{"compound": "cubic GdAu6Cd", "space_group": "Fm-3m", "method": "r²SCAN", "ρ_calc [g/cm^3]": 15.71, "E_hull (compound itself excluded from the hull) [meV atom⁻¹]": 128, "cohesive energy [eV atom⁻¹]": 3.51, "N(EF) [per eV per atom]": 0.44}